Computed values

crystal; symmetry; theory; remark; formation energy [eV/atom]
rhombohedral AlGa2La4; No. 166; SevenNet-l3i5 (machine-learned potential); -; -0.43
Mg5Cu; P-62m; SevenNet-0 (machine-learned potential); -; 0.02
tetragonal Ga2S5; No. 87; DFT-r2SCAN; -; -0.43
monoclinic Nb2PdSe3S3; No. 8; DFT-r2SCAN; doubtful: it includes the strain energy of another functional's geometry; -0.90